{"formula": "TiZrHf2O8", "sg": "C222, no. 21", "case": "biaxially strained by +0.5% in the (001) plane", "xc": "r2SCAN meta-GGA", "lowest optical phonon at the zone centre (negative if imaginary) [cm⁻¹]": 100.7}